DFT results

formula, space group, method, result
orthorhombic AgCKO₃, Pcca, SevenNet-0+D3(BJ) (machine-learned potential), arithmetic mean of the Voigt and Reuss shear moduli 15.83 GPa; Young's modulus (Voigt–Reuss–Hill average) 41.29 GPa; VRH Poisson's ratio 0.304
trigonal Cu₂Pt₃, P3̄m1, SevenNet-0 (machine-learned potential), arithmetic mean of the Voigt and Reuss shear moduli 48.30 GPa; Young's modulus (Voigt–Reuss–Hill average) 134.2 GPa; elastic stiffness c11 322.7 GPa; elastic stiffness c12 200.8 GPa; elastic stiffness c13 131.3 GPa; elastic stiffness c33 266.3 GPa
tetragonal ordered Mg₀.₂₅Hg₀.₅Zn₀.₂₅Se, I4̄2m, GGA-PBEsol, arithmetic mean of the Voigt and Reuss shear moduli 16.72 GPa; Young's modulus (Voigt–Reuss–Hill average) 45.41 GPa; elastic stiffness c11 67.63 GPa; elastic stiffness c12 47.47 GPa; elastic stiffness c13 46.65 GPa; elastic stiffness c33 63.50 GPa
Ni4Co8Pd3Pt, P3m1, EAM (force field), arithmetic mean of the Voigt and Reuss shear moduli 57.53 GPa; Young's modulus (Voigt–Reuss–Hill average) 155.9 GPa; elastic stiffness c11 262.7 GPa; elastic stiffness c12 157.3 GPa; elastic stiffness c13 119.6 GPa; elastic stiffness c33 291.4 GPa
tetragonal Ge₂Pt₇Zr, I4/mmm, MACE-MPA-0 (machine-learned potential), arithmetic mean of the Voigt and Reuss shear moduli 58.77 GPa; Young's modulus (Voigt–Reuss–Hill average) 160.1 GPa; elastic stiffness c11 267.5 GPa; elastic stiffness c12 176.8 GPa; elastic stiffness c13 157.8 GPa; elastic stiffness c33 228.6 GPa
monoclinic ordered ZnGeSb₀.₅As₁.₅, C2, GGA-PBEsol, arithmetic mean of the Voigt and Reuss shear moduli 35.63 GPa; Young's modulus (Voigt–Reuss–Hill average) 89.99 GPa; maximum phonon frequency at Γ (simulation cell) 259.8 cm^-1; alloy formation enthalpy from the I4̄2d parent compounds ZnGeAs₂ and ZnGeSb₂ 14.15 meV atom⁻¹; VRH Poisson's ratio 0.263; longitudinal wave speed c_L in a polycrystal 4.515 km/s
monoclinic Co₃Ge₄Pt, Pm, PET-OMat-S (machine-learned potential), arithmetic mean of the Voigt and Reuss shear moduli 64.08 GPa; Young's modulus (Voigt–Reuss–Hill average) 168.3 GPa; maximum phonon frequency at Γ (simulation cell) 292.7 cm^-1; VRH Poisson's ratio 0.313; longitudinal wave speed c_L in a polycrystal 4.931 km/s; shear sound speed (polycrystalline) 2.572 km/s
orthorhombic Cr₂PdV, Ama2, SevenNet-l3i5 (machine-learned potential), arithmetic mean of the Voigt and Reuss shear moduli 37.20 GPa; Young's modulus (Voigt–Reuss–Hill average) 105.8 GPa; maximum phonon frequency at Γ (simulation cell) 307.2 cm^-1; alloy formation enthalpy from the Pm3̄n parent compounds Cr₃Pd and V₃Pd -67.61 meV atom⁻¹; VRH Poisson's ratio 0.422; longitudinal wave speed c_L in a polycrystal 5.783 km/s